PBEsol run on (11-20) B2NP surface in P3m1, no. 156, 7.2 Å thin film finished: ionization energy = 4.93 eV